Calculated properties

| formula | space group | system | functional | remark | result |
|---|---|---|---|---|---|
| Pd6Ge2Si | P-6 | - | DFT-PBEsol | - | theoretical band-gap energy 0.00 eV |
| Ti3SnO8 | Immm | - | HSE12s | - | theoretical band-gap energy 3.83 eV |
| ordered Mg0.5Zn0.5S | Pmc21 | - | DFT (r2SCAN) | - | formation enthalpy -1.31 eV atom⁻¹ |
| LuInO3 | P21/m | - | WC | - | theoretical band-gap energy 2.15 eV |
| Cd2SSe | R3m | - | PET-OMat-S (machine-learned potential) | - | cell volume per atom 28.0 Å3/atom |
| Ti3WN2 | Imma | - | MACE-MPA-0 (machine-learned potential) | - | softest optical mode frequency at q = 0 (negative if unstable) 36.47 cm-1 |
| NaLiSeO4 | I-4 | - | DFT (LDA) | doubtful: it relaxed to a cell whose proportions differ from the given one's by over 8% | cell volume per atom 14.0 Å3/atom |
| ordered Ga0.75Al0.25As0.75Sb0.25 | Amm2 | - | MACE-MPA-0 (machine-learned potential) | - | softest optical mode frequency at q = 0 (negative if unstable) 51.42 cm-1 |
| CuZnBi | F-43m | - | RPA@r2SCAN | doubtful: it includes the strain energy of another functional's geometry | formation enthalpy 0.05 eV atom⁻¹ |
| InGa5As5Sb | P3m1 | - | hybrid DFT (HSE06) | - | cell volume per atom 24.8 Å3/atom |
| Mn4CoPd | P4/mmm | - | DFT-PBEsol | doubtful | density of electronic states g(E) within roughly 0.2 eV on either side of the Fermi level 0.819 states/eV per atom; degree of spin polarisation around EF 18.80 %; maximum local spin moment 2.890 Bohr magnetons |
| FrK4Br5 | Immm | +1.2% axial strain in the [010] direction | HLE16 | - | average ε∞ 2.084; directionally averaged long-wavelength refractive index 1.444 |